DFT results

formula & space group & functional & result \\
\hline
Al1 O6 Pt2 & Pnnm, No. 58 & r2SCAN & Pt 5d electron count per atom (filled states) 7.5; centre of gravity of the occupied Pt 5d states with respect to the Fermi energy -4.38 eV; Al 3p electron count per atom (filled states) 0.6; centre of gravity of the occupied Al 3p states with respect to the Fermi energy -5.37 eV; O 2p electron count per atom (filled states) 4.9; centre of gravity of the occupied O 2p states with respect to the Fermi energy -4.14 eV \\
Ag1 Sb3 Zr5 & P6$_{3}$/mcm, No. 193 & r2SCAN & Zr 4d electron count per atom (filled states) 3.3; centre of gravity of the occupied Zr 4d states with respect to the Fermi energy -2.03 eV; Ag 4d electron count per atom (filled states) 9.7; centre of gravity of the occupied Ag 4d states with respect to the Fermi energy -5.57 eV; Sb 5s electron count per atom (filled states) 1.5; centre of gravity of the occupied Sb 5s states with respect to the Fermi energy -10.34 eV \\